Calculated properties

compound & symmetry & case & theory & remark & result \\
\hline
Y$_2$Sc$_2$O & P4/mmm & (110) facet & r²SCAN+rVV10 & - & surface energy 1.32 J m⁻² \\
olivine-type NaHoGeO$_4$ & - & - & r2SCAN & 4f moments left out & net spin moment 0.00 μB/atom \\